Simulation summary

| formula | space group | system | experiment | functional | remark | result |
|---|---|---|---|---|---|---|
| rhombohedral ordered In$_{0.6}$Al$_{0.4}$P | R3m | +0.8% axial strain in the [0001] direction | - | DFT-PBEsol | - | mean transverse strain -0.183 % |
| hexagonal V$_2$ScN$_2$Br | P$\bar{6}$m2 | - | - | DFT-PBE | - | lattice constant a 3.122 Å; lattice constant c 9.390 Å; density 5.338 g/cm³; mean distance to the nearest neighbour 2.118 Å |
| rhombohedral Sc$_2$O$_3$ (scandium oxide) | R3m | +1.2% axial strain in the [11$\bar{2}$0] direction | unstrained Sc2O3 (Ia-3): density = 3.8 g/cm³ | DFT-PBEsol | - | lattice constant a 3.379 Å; lattice constant c 18.18 Å; density 3.786 g/cm³; mean distance to the nearest neighbour 2.040 Å; shortest distance from Sc to its first shell of neighbours 1.968 Å; longest distance from Sc to its first shell of neighbours 2.259 Å |
| trigonal SbGa$_3$Al$_2$N$_6$ | P3m1 | - | - | HSE06+D3(BJ)-ATM | - | calculated band gap 0.00 eV |
| monoclinic Ba$_2$LaNbO$_6$ (barium lanthanum niobium oxide) | C2/m | -2% equibiaxial strain in (001) | - | DFT-PBEsol | - | calculated band gap 3.09 eV |
| Be2SnSiN4 | Ama2 | - | - | SevenNet-0+D3(BJ) (machine-learned potential) | - | volume 9.6 Å³ per atom |
| ordered Bi$_2$S$_{1.5}$Te$_{1.5}$ | - | sheet, uniaxial ΔL/L$_0$ = +3% along the in-plane direction orthogonal to a shortest lattice vector | - | DFT-PBEsol | - | lattice constant a 4.129 Å; lattice constant b 7.397 Å; mean distance to the nearest neighbour 2.899 Å; height between the outermost atoms 7.160 Å; shortest distance from S to its first shell of neighbours 2.735 Å; longest distance from S to its first shell of neighbours 3.226 Å |
| trigonal Cu$_2$InGaO$_4$ (copper indium gallium oxide) | P$\bar{3}$m1 | - | - | DFT-PBEsol | - | electron effective mass 0.46 electron masses |
| HfSnS4 | P-3m1 | - | - | GLLB-SC | - | calculated smallest direct gap 2.568 eV |
| tetragonal Sr$_2$ZrTiO$_6$ (strontium zirconium titanium oxide) | I4/m | - | - | DFT-PBE | - | volume 13.2 Å³ per atom |
| SnGeSi2O8 | Pm | - | - | DFT (LDA) | - | calculated smallest direct gap 2.250 eV |
| orthorhombic Ba$_2$SrTi$_3$O$_9$ (barium strontium titanium oxide) | Cmmm | at 20 GPa | - | DFT-PBE | - | hole mass (harmonic mean over directions) 1.058 m_e |
| CuGaAsCl | - | sheet, on the lattice of CuScAsCl | - | RPBE | - | calculated band gap 0.00 eV |
| monoclinic Ba$_3$CoRuO$_6$ (barium cobalt ruthenium oxide) | C2/c | - | - | DFT-r2SCAN | - | largest spin moment on one atom 2.650 μB |
| monoclinic Ta$_3$VO$_{10}$ (tantalum vanadium oxide) | Pm | -1.6% equibiaxial strain in (001) | - | DFT-PBEsol | - | volume 13.1 Å³ per atom |
| tetragonal Mg$_2$SrSn$_2$S$_5$ (magnesium strontium tin sulfide) | I4/mmm | - | - | DFT-PBE | - | volume 23.2 Å³ per atom |
| BaSrNiO3 | Imm2 | at 3 GPa | - | PET-OMat-S (machine-learned potential) | - | volume 15.6 Å³ per atom |
| orthorhombic Mn$_2$NiGaAl$_4$ intermetallic | Pmmm | - | - | PET-OMat-S (machine-learned potential) | - | shear modulus (Hill average) 51.45 GPa; Young's modulus (Hill average) 134.5 GPa; Poisson's ratio (Hill average) 0.307; longitudinal speed of sound in a polycrystal 5.934 km/s; transverse speed of sound in a polycrystal 3.130 km/s; elastic Debye temperature 435.6 K |
| tetragonal ordered Ge$_{0.5}$Sn$_{0.5}$O$_2$ | P$\bar{4}$m2 | - | - | PET-OMAD-S (machine-learned potential) | - | volume 10.7 Å³ per atom |
| MoSe$_2$ (molybdenum selenide) | - | sheet, lattice parameters set to MoS$_2$ values | - | DFT (LDA) | - | lowest optical phonon at the zone centre (negative if imaginary) 171.9 cm⁻¹ |
| hexagonal CuNi intermetallic | P$\bar{6}$m2 | - | - | DFT-PBEsol | - | density 9.401 g/cm³; mean distance to the nearest neighbour 2.468 Å; lattice constant a 2.468 Å; lattice constant c 4.093 Å; mean distance from the Cu site to its 12 nearest neighbours 2.481 Å |
| SnO | Cmc21 | - | SnO (tetragonal, P4/nmm): formation enthalpy = -286.8 kJ/mol (298.15 K) | rev-vdW-DF2 | - | formation energy -1.33 eV per atom |
| monoclinic PbSbS$_2$Br | C2/m | +1% axial strain in the [100] direction | - | DFT-PBEsol | - | longest distance from Pb to its first shell of neighbours 2.979 Å; mean transverse strain -0.304 % |
| rhombohedral ScAl$_3$O$_6$ (scandium aluminum oxide) | R3 | - | - | SevenNet-l3i5 (machine-learned potential) | - | bulk modulus 209 GPa |
| trigonal Pb$_6$Ge$_5$Sn | P3m1 | - | - | DFT-PBEsol | - | density 8.965 g/cm³; mean distance to the nearest neighbour 2.878 Å; lattice constant a 3.386 Å; lattice constant c 32.17 Å; mean distance from the Pb site to its 4 nearest neighbours 3.310 Å |
| cubic WN (tungsten nitride) | Fm$\bar{3}$m | - | - | SevenNet-0 (machine-learned potential) | - | energy relative to the wurtzite structure 391.4 meV/atom |
| Cu4FeF7 | F-43m | - | - | PBE+U | - | largest spin moment on one atom 4.300 μB |
| trigonal Ga$_2$Tl$_2$Se$_3$Te | P3m1 | - | - | rev-vdW-DF2 | - | formation energy -0.25 eV per atom |
| W2MoS4Se2 | - | sheet | - | HSE03 | doubtful | electron affinity 3.93 eV |
| trigonal LiAu$_2$ intermetallic | P$\bar{3}$m1 | - | - | optB88-vdW | - | elastic constant C13 49.57 GPa; elastic constant C33 132.1 GPa; elastic constant C44 16.12 GPa; Poisson's ratio (Hill average) 0.389; longitudinal speed of sound in a polycrystal 3.046 km/s; transverse speed of sound in a polycrystal 1.296 km/s |
| Ag2CuSn | P21/m | -2.4% biaxial strain in the (001) plane | - | DFT-PBE | doubtful: the k-mesh, or the interpolation on it, may be too coarse | density of states within about 0.2 eV of the Fermi level 0.264 states/eV per atom |
| Ge2SSe | - | sheet, -1% biaxial strain in its plane | - | DFT-PBE | doubtful | electron effective mass 0.18 electron masses |